First-principles data

Calculations on InSe₃ (space group P1, No. 1) with rVV10 yield a mean atomic volume of 29.8 Å³/atom.
Calculations on Co2RhNiAgAl5 (space group Amm2) with GGA-PBEsol yield a mean atomic volume of 12.6 Å³/atom.
With GGA-PBEsol, we obtain for Nb₂WTiO₈ (space group Cmmm, No. 65) a mean atomic volume of 11.2 Å³/atom.
Calculations on CaY₂Pd (space group P4/mmm, No. 123) with GGA-PBEsol yield a mean atomic volume of 28.3 Å³/atom.